First-principles data

crystal & symmetry & system & theory & remark & result \\
\hline
CaRhSn3 & I4mm & - & PET-OMAD-S (machine-learned potential) & - & lowest optical phonon at the zone centre (negative if imaginary) 47.57 cm⁻¹ \\
LiKRbP & #186 & - & HSE & - & mean electron mass 0.20 electron masses \\
AlIn₂ScN₄ & #160 & +2% biaxial strain in the (0001) plane & GGA-PBEsol & - & volume 11 Å³ per atom \\
In₄ScLa & #191 & - & HSE & - & volume 26 Å³ per atom \\
SrY2F8 & C2/m & - & GGA-PBEsol & - & bulk modulus 87 GPa \\
PtPd₂Fe & #123 & - & r2SCAN+rVV10 & - & volume 14 Å³ per atom \\
Bi₄CdZnSr₄ & #8 & +3.6% biaxial strain in the (001) plane & MACE-MPA-0 (machine-learned potential) & - & energy relative to the unstrained cell 13.68 meV/atom; mean in-plane stress, positive in tension 1.878 GPa \\
XA-type CoFe₂Si & - & -0.75% biaxial strain in the (001) plane & HSE & doubtful: the cells may be in different spin or electronic states, so their differences needn't come from the stated change; without LO-TO splitting & top optical phonon 351 cm⁻¹ \\
In₄NP₂As & #160 & at 4 GPa & r²SCAN & without LO-TO splitting & top optical phonon 523 cm⁻¹ \\
Na2YScSe3S & Pm & - & HSE & - & bulk modulus 45 GPa \\
Hg₂Be₂STe₃ & #25 & -3% biaxial strain in the (001) plane & GGA-PBEsol & without LO-TO splitting & top optical phonon 510 cm⁻¹ \\
Ga₂Al₂P₃As & #156 & - & HSE & doubtful: it includes the strain energy of another functional's geometry & energy of formation -0.6 eV per atom \\
Al₅PAs₄ & #82 & - & PET-OMAD-S (machine-learned potential) & - & energy of formation -0.5 eV per atom \\
Al₂CuAgS₄ & #121 & - & SOGGA11 & - & hole mass (harmonic mean over directions) 0.585 m_e \\
CdRu₂Hf & #123 & - & HSE & - & density of states within about 0.2 eV of the Fermi level 0.425 states/eV per atom; spin polarisation near the Fermi level -17.31 %; largest spin moment on one atom 0.621 μB \\
zinc-blende BP & #216 & -3.6% uniaxial strain along [001], other dimensions held & GFN1-xTB (tight binding) & - & energy relative to the unstrained cell 15.19 meV/atom; uniaxial stress, positive in tension -11.52 GPa \\